Within DFT (PBEsol), TaRuCoZn (F-43m) is found to have an elastic stiffness constant C<sub>44</sub> of 119.3 GPa, a Voigt-Reuss-Hill Poisson ratio ν<sub>VRH</sub> of 0.317, a longitudinal sound speed in the polycrystalline material of 5.458 km s⁻¹, a shear sound speed (polycrystalline) of 2.824 km s⁻¹ and an elastic Debye temperature θ<sub>D</sub> of 396.2 K.

CaTlInPbBr6 (R3) was studied in SevenNet-0 (machine-learned potential), where its elastic stiffness constant C<sub>44</sub> equals 5.33 GPa, its frequency of the highest optical mode at Γ in the computed cell equals 161.0 cm⁻¹, its ΔE<sub>mix</sub> vs. R3 CaIn<sub>2</sub>PbBr<sub>6</sub> and R3 CaTl<sub>2</sub>PbBr<sub>6</sub> equals -0.647 meV per atom, its Voigt-Reuss-Hill Poisson ratio ν<sub>VRH</sub> equals 0.397, its longitudinal sound speed in the polycrystalline material equals 2.340 km s⁻¹ and its shear sound speed (polycrystalline) equals 0.969 km s⁻¹.

Within MACE-MPA-0+D3(BJ) (machine-learned potential), rhombohedral I<sub>2</sub>Mg<sub>2</sub>Se (R-3m) is found to have an elastic stiffness constant C<sub>44</sub> of 10.06 GPa and a Voigt-Reuss-Hill Poisson ratio ν<sub>VRH</sub> of 0.251.

tetragonal CaCl<sub>2</sub>CsH (P4/mmm) was studied in hybrid DFT (HSE06), where its elastic stiffness constant C<sub>44</sub> equals 15.21 GPa, its Voigt-Reuss-Hill Poisson ratio ν<sub>VRH</sub> equals 0.244, its longitudinal sound speed in the polycrystalline material equals 3.975 km s⁻¹, its shear sound speed (polycrystalline) equals 2.313 km s⁻¹ and its elastic Debye temperature θ<sub>D</sub> equals 252.0 K.

RuCuZn2 (R-3m) was studied in SevenNet-l3i5 (machine-learned potential), where its elastic stiffness constant C<sub>44</sub> equals 29.61 GPa, its Voigt-Reuss-Hill Poisson ratio ν<sub>VRH</sub> equals 0.383, its longitudinal sound speed in the polycrystalline material equals 4.757 km s⁻¹, its shear sound speed (polycrystalline) equals 2.068 km s⁻¹ and its elastic Debye temperature θ<sub>D</sub> equals 289.8 K.

Within SevenNet-0+D3(BJ) (machine-learned potential), rhombohedral O<sub>12</sub>Y<sub>4</sub>Zr<sub>3</sub> (R-3) is found to have an elastic stiffness constant C<sub>44</sub> of 90.29 GPa, a Voigt-Reuss-Hill Poisson ratio ν<sub>VRH</sub> of 0.265, a longitudinal sound speed in the polycrystalline material of 6.470 km s⁻¹, a shear sound speed (polycrystalline) of 3.658 km s⁻¹ and an elastic Debye temperature θ<sub>D</sub> of 514.8 K.

trigonal AgS<sub>2</sub>Y (P3m1) was studied in PET-OMat-S (machine-learned potential), where its elastic stiffness constant C<sub>44</sub> equals 6.78 GPa, its Voigt-Reuss-Hill Poisson ratio ν<sub>VRH</sub> equals 0.377, its longitudinal sound speed in the polycrystalline material equals 4.213 km s⁻¹, its shear sound speed (polycrystalline) equals 1.873 km s⁻¹ and its elastic Debye temperature θ<sub>D</sub> equals 219.7 K.

Within MACE-MPA-0 (machine-learned potential), tetragonal Bi<sub>2</sub>SiTi<sub>4</sub> (I4/mcm) is found to have an elastic stiffness constant C<sub>44</sub> of 52.21 GPa, a Voigt-Reuss-Hill Poisson ratio ν<sub>VRH</sub> of 0.263, a longitudinal sound speed in the polycrystalline material of 4.662 km s⁻¹, a shear sound speed (polycrystalline) of 2.644 km s⁻¹ and an elastic Debye temperature θ<sub>D</sub> of 325.2 K.

Within SevenNet-0 (machine-learned potential), rhombohedral CaCdO<sub>6</sub>TeZn (R3) is found to have an elastic stiffness constant C<sub>44</sub> of 48.29 GPa, a frequency of the highest optical mode at Γ in the computed cell of 660.9 cm⁻¹, a ΔE<sub>mix</sub> vs. R3 CaZn<sub>2</sub>TeO<sub>6</sub> and R3 CaCd<sub>2</sub>TeO<sub>6</sub> of 28.73 meV per atom, a Voigt-Reuss-Hill Poisson ratio ν<sub>VRH</sub> of 0.328, a longitudinal sound speed in the polycrystalline material of 5.730 km s⁻¹ and a shear sound speed (polycrystalline) of 2.901 km s⁻¹.

Within hybrid DFT (HSE06), tetragonal I<sub>3</sub>Li<sub>2</sub>Tl (P-4m2) is found to have an elastic stiffness constant C<sub>44</sub> of 3.97 GPa, a Voigt-Reuss-Hill Poisson ratio ν<sub>VRH</sub> of 0.356, a longitudinal sound speed in the polycrystalline material of 2.180 km s⁻¹, a shear sound speed (polycrystalline) of 1.030 km s⁻¹ and an elastic Debye temperature θ<sub>D</sub> of 105.6 K.

rhombohedral Ag<sub>2</sub>CSc<sub>2</sub> (R-3m) was studied in PET-OMAD-S (machine-learned potential), where its elastic stiffness constant C<sub>44</sub> equals 34.13 GPa, its Voigt-Reuss-Hill Poisson ratio ν<sub>VRH</sub> equals 0.320, its longitudinal sound speed in the polycrystalline material equals 4.511 km s⁻¹, its shear sound speed (polycrystalline) equals 2.322 km s⁻¹ and its elastic Debye temperature θ<sub>D</sub> equals 302.7 K.

Within MACE-MPA-0 (machine-learned potential), PdNiSn (P-62m) is found to have an elastic stiffness constant C<sub>44</sub> of 54.28 GPa, a Voigt-Reuss-Hill Poisson ratio ν<sub>VRH</sub> of 0.377, a longitudinal sound speed in the polycrystalline material of 4.377 km s⁻¹, a shear sound speed (polycrystalline) of 1.944 km s⁻¹ and an elastic Debye temperature θ<sub>D</sub> of 259.9 K.

trigonal BaMg<sub>2</sub>O<sub>8</sub>P<sub>2</sub> (P-3) was studied in DFT (PBEsol), where its elastic stiffness constant C<sub>44</sub> equals 21.99 GPa, its Voigt-Reuss-Hill Poisson ratio ν<sub>VRH</sub> equals 0.349, its longitudinal sound speed in the polycrystalline material equals 5.812 km s⁻¹, its shear sound speed (polycrystalline) equals 2.800 km s⁻¹ and its elastic Debye temperature θ<sub>D</sub> equals 378.0 K.

Within MACE-MPA-0 (machine-learned potential), hexagonal GaNiPtSc (P-6m2) is found to have an elastic stiffness constant C<sub>44</sub> of 50.64 GPa, a Voigt-Reuss-Hill Poisson ratio ν<sub>VRH</sub> of 0.327, a longitudinal sound speed in the polycrystalline material of 4.561 km s⁻¹, a shear sound speed (polycrystalline) of 2.315 km s⁻¹ and an elastic Debye temperature θ<sub>D</sub> of 305.6 K.

CdSnAsSb (R3m) was studied in PET-OMat-S (machine-learned potential), where its elastic stiffness constant C<sub>44</sub> equals 9.12 GPa, its Voigt-Reuss-Hill Poisson ratio ν<sub>VRH</sub> equals 0.325, its longitudinal sound speed in the polycrystalline material equals 3.235 km s⁻¹, its shear sound speed (polycrystalline) equals 1.646 km s⁻¹ and its elastic Debye temperature θ<sub>D</sub> equals 171.3 K.

rhombohedral CuLa<sub>2</sub>NiO<sub>6</sub> (R-3) was studied in PET-OMat-S (machine-learned potential), where its elastic stiffness constant C<sub>44</sub> equals 54.50 GPa, its Voigt-Reuss-Hill Poisson ratio ν<sub>VRH</sub> equals 0.328, its longitudinal sound speed in the polycrystalline material equals 5.608 km s⁻¹, its shear sound speed (polycrystalline) equals 2.835 km s⁻¹ and its elastic Debye temperature θ<sub>D</sub> equals 415.0 K.

tetragonal Au<sub>4</sub>Ba<sub>2</sub>Ge<sub>3</sub>Zn (P-4m2) was studied in PET-OMat-S (machine-learned potential), where its elastic stiffness constant C<sub>44</sub> equals 25.17 GPa and its Voigt-Reuss-Hill Poisson ratio ν<sub>VRH</sub> equals 0.344.

tetragonal Ag<sub>3</sub>Cu<sub>4</sub> (I4mm) was studied in PET-MAD-S 1.6 (machine-learned potential), where its elastic stiffness constant C<sub>44</sub> equals 64.33 GPa and its Voigt-Reuss-Hill Poisson ratio ν<sub>VRH</sub> equals 0.344.

Within MACE-MPA-0 (machine-learned potential), orthorhombic Cu<sub>3</sub>Pt (Fmmm) is found to have an elastic stiffness constant C<sub>44</sub> of 79.49 GPa, a Voigt-Reuss-Hill Poisson ratio ν<sub>VRH</sub> of 0.348, a longitudinal sound speed in the polycrystalline material of 4.277 km s⁻¹, a shear sound speed (polycrystalline) of 2.065 km s⁻¹ and an elastic Debye temperature θ<sub>D</sub> of 294.1 K.

Within DFT (r2SCAN), tetragonal CsRbTe (P4/nmm) is found to have an elastic stiffness constant C<sub>44</sub> of 4.19 GPa, a Voigt-Reuss-Hill Poisson ratio ν<sub>VRH</sub> of 0.326, a longitudinal sound speed in the polycrystalline material of 2.277 km s⁻¹, a shear sound speed (polycrystalline) of 1.156 km s⁻¹ and an elastic Debye temperature θ<sub>D</sub> of 100.8 K.

Within PET-OMAD-S (machine-learned potential), rhombohedral Cu<sub>2</sub>Mg<sub>4</sub>Zn (R-3m) is found to have an elastic stiffness constant C<sub>44</sub> of 21.62 GPa, a Voigt-Reuss-Hill Poisson ratio ν<sub>VRH</sub> of 0.331, a longitudinal sound speed in the polycrystalline material of 4.564 km s⁻¹, a shear sound speed (polycrystalline) of 2.294 km s⁻¹ and an elastic Debye temperature θ<sub>D</sub> of 296.0 K.

rhombohedral ordered Ga<sub>0.375</sub>Al<sub>0.625</sub>Sb (R3m) was studied in PET-MAD-S 1.6+D3(BJ) (machine-learned potential), where its elastic stiffness constant C<sub>44</sub> equals 23.54 GPa, its Voigt-Reuss-Hill Poisson ratio ν<sub>VRH</sub> equals 0.280 and its theoretical Vickers hardness (H<sub>v</sub>, empirical model) equals 4.057 GPa.

Within PET-OMAD-S (machine-learned potential), tetragonal CaLa<sub>2</sub>Pd<sub>2</sub> (P4/mbm) is found to have an elastic stiffness constant C<sub>44</sub> of 23.67 GPa, a Voigt-Reuss-Hill Poisson ratio ν<sub>VRH</sub> of 0.362, a longitudinal sound speed in the polycrystalline material of 3.404 km s⁻¹, a shear sound speed (polycrystalline) of 1.582 km s⁻¹ and an elastic Debye temperature θ<sub>D</sub> of 178.7 K.

Within PET-OMAD-S (machine-learned potential), rhombohedral H<sub>8</sub>Hf<sub>3</sub>Se<sub>4</sub>Zr (R3m) is found to have an elastic stiffness constant C<sub>44</sub> of 78.90 GPa, a frequency of the highest optical mode at Γ in the computed cell of 1407 cm⁻¹, a ΔE<sub>mix</sub> vs. R3m HfSeH<sub>2</sub> and R3m ZrSeH<sub>2</sub> of 0.085 meV per atom, a Voigt-Reuss-Hill Poisson ratio ν<sub>VRH</sub> of 0.206, a longitudinal sound speed in the polycrystalline material of 5.503 km s⁻¹ and a shear sound speed (polycrystalline) of 3.348 km s⁻¹.